Simulation summary

YRu2Li3 (P6/mmm); PBEsol+SOC; net spin moment: 0.11 μB/atom
AlPu3 (P4mm, No. 99); PBEsol+U; net spin moment: 0.00 μB/atom